- tetragonal Zr3Si (100) contact on orthorhombic Sb2S3 (100): r2SCAN+rVV10 with HSE06 band edges (remark: this method failed a lab check: a barrier's change between two metals on one substrate) E_c − E_F at the interface 0.69 eV, E_F − E_v at the interface 1.10 eV
- cubic TbTe (100) on a cubic GaAs (110) substrate: r2SCAN+rVV10 d_min (film–substrate) 2.76 Å, interface dipole barrier -0.98 eV
- Ni3Ir on amorphous SiO2: r2SCAN with HSE06 band edges (remark: a learned potential made the glass; doubtful) E_F − E_v at the interface 4.707 eV
- tetragonal Sn (101) contact on cubic Dy2O3 (110): r2SCAN+rVV10 with HSE06 band edges (remark: this method failed a lab check: a barrier's change between two metals on one substrate; 4f levels left out) E_c − E_F at the interface 1.68 eV, E_F − E_v at the interface 3.81 eV
- orthorhombic NiGe (001) on a 4H SiC (11-20) substrate: r2SCAN+rVV10 (remark: this method failed a lab check: work of separation) W_sep 2.50 J m-2
- GaSb–In0.1875Ga0.8125P0.125Sb0.875 heterointerface, coherently strained to (001)-oriented InAs: HSE06 + SOC conduction band step from GaSb to In0.1875Ga0.8125P0.125Sb0.875 -0.177 eV, valence band step from In0.1875Ga0.8125P0.125Sb0.875 to GaSb 0.043 eV, calculated E_g(GaSb) 0.610 eV, calculated E_g(In0.1875Ga0.8125P0.125Sb0.875) 0.477 eV
- tetragonal Sr3SiO5 (101)/tetragonal CdZnTe2 (100) [zincblende (110)] interface: r2SCAN+rVV10 with HSE06 band edges valence band step from CdZnTe2 to Sr3SiO5 -1.96 eV, conduction band step from CdZnTe2 to Sr3SiO5 2.12 eV
- amorphous Si1O0.8N0.8 on GaP: r2SCAN (remark: a learned potential made the glass; this method failed its lab check) insulator mass density ρ 2.489 g/cm³, high-frequency dielectric constant of the insulator 2.884
- tetragonal BaTe3 (101) on a cubic BeSe (110) substrate: r2SCAN+rVV10 W_sep 0.33 J m-2, d_min (film–substrate) 2.49 Å, interface dipole barrier -0.33 eV
- cubic YPt2 (100) on a tetragonal Pd4S (100) substrate: r2SCAN+rVV10 W_sep 3.53 J m-2, d_min (film–substrate) 2.66 Å, Φ(YPt2) − Φ(Pd4S) -0.41 eV
- tetragonal TeO2 (100)/monoclinic ScNbO4 (010) interface: r2SCAN+rVV10 with HSE06 band edges valence band step from ScNbO4 to TeO2 0.97 eV, conduction band step from ScNbO4 to TeO2 -0.05 eV
- tetragonal MgF2 (101)/rhombohedral InSe (0001) interface: r2SCAN+rVV10 with HSE06 band edges valence band step from InSe to MgF2 -4.66 eV, conduction band step from InSe to MgF2 3.85 eV
- Pt (110) contact to monolayer ZrS3: r2SCAN+rVV10 (remark: the sheet didn't stay whole) rigid work of separation 2.326 J m-2, vertical distance between the monolayer and the surface 1.977 Å, work function Φ of the contact 5.375 eV, vacuum-level shift ΔE_vac upon sheet adsorption -0.365 eV
- La (111)/orthorhombic perovskite-type SrHfO3 (001) interface: r2SCAN+rVV10 (remark: this method failed a lab check: a work of adhesion's change between two substrates) W_sep 1.51 J m-2, metal–substrate work of adhesion W_a (not exceeding 2σ_metal) 1.51 J m-2, wetting angle θ 40 degrees
- P-3m1 PtSe2(0001) on Pm-3m SrHg(111): r2SCAN+rVV10 W_sep 1.00 J m-2, d_min (film–substrate) 2.89 Å, Φ(PtSe2) − Φ(SrHg) 2.41 eV
- P42/mnm MgF2(100) on P3221 SiO2(01-11): r2SCAN+rVV10 d_min (film–substrate) 1.62 Å
- amorphous Ca0.7Nb0.3O1.45/InGaP2 gate stack: r2SCAN with hybrid band edges (remark: a learned potential made the glass; this method failed its lab check) conduction band offset (Ca0.7Nb0.3O1.45 relative to InGaP2) 1.477 eV, valence band offset (barrier for holes) 2.686 eV
- La0.5Bi0.5AlO3–LaAl0.75Sc0.25O3 heterointerface, coherently strained to (001)-oriented BiAl0.25Ga0.75O3: a dielectric-dependent hybrid + SOC (remark: this method failed a lab check: barrier for electrons) conduction band step from La0.5Bi0.5AlO3 to LaAl0.75Sc0.25O3 1.199 eV
- amorphous Zn0.6Zr0.4O0.85N0.37/InGaAs2 gate stack: dielectric-dependent PBE0 (remark: a learned potential made the glass; this method failed its lab check) calculated band gap of the dielectric 3.364 eV
- OsB2/AlN (10-10) stack: r2SCAN with HSE06 band edges (remark: this method failed its lab check) E_c − E_F at the interface 2.00 eV, E_F − E_v at the interface 3.61 eV
- ScPt3 on Cd2SeTe(110): r2SCAN interfacial energy per unit area (γ_int) 1.00 J m-2
- P63/mmc V2AlC(0001) on P63/mmc Zr2N2S(0001): r2SCAN+rVV10 d_min (film–substrate) 1.94 Å, interface dipole barrier 1.03 eV
- tetragonal Ta2Ni (110) contact on rhombohedral MoS2 (0001): r2SCAN+rVV10 with HSE06 band edges (remark: this method failed a lab check: a barrier's change between two metals on one substrate) E_c − E_F at the interface 0.58 eV, E_F − E_v at the interface 0.83 eV
- Ag(Zr) solid solution: r2SCAN sensitivity of stacking-fault energy to solute concentration 0.723 mJ/m² per at.%, SFE of the pure metal 18.212 mJ/m², volume increase per atom of solute in solid solution 4.827 Å3
- orthorhombic Sr2GeSe4 (100) on a cubic HoNiSb (110) substrate: r2SCAN+rVV10 W_sep 1.40 J m-2, d_min (film–substrate) 2.42 Å, interface dipole barrier -0.48 eV
- Zr2Ga on Ge(001): r2SCAN interfacial energy per unit area (γ_int) -0.41 J m-2
- Sn (100)/scheelite-type PbWO4 (001) interface: r2SCAN+rVV10 interface distance d_int 2.77 Å
- YIr/β-Ga2O3 (001) stack: r2SCAN with HSE06 band edges (remark: this method failed its lab check) E_c − E_F at the interface 0.01 eV, E_F − E_v at the interface 4.18 eV
- P-62m CaAgAs(10-10) on Pnma GeS(100): r2SCAN+rVV10 with HSE06 band edges valence band step from GeS to CaAgAs 1.14 eV
- cubic RhSi (110) on a tetragonal TmOI (001) substrate: r2SCAN+rVV10 (remark: this method failed a lab check: work of separation) W_sep 0.27 J m-2
- hexagonal Ho (0001) on a cubic LaRh2 (111) substrate: r2SCAN+rVV10 W_sep 1.91 J m-2, d_min (film–substrate) 2.81 Å, Φ(Ho) − Φ(LaRh2) 1.23 eV
- Ag (111)/C40-type NbSi2 (11−21) interface: r2SCAN+rVV10 W_sep 2.16 J m-2, metal–substrate work of adhesion W_a (not exceeding 2σ_metal) 2.16 J m-2, wetting angle θ 42 degrees, interface distance d_int 2.23 Å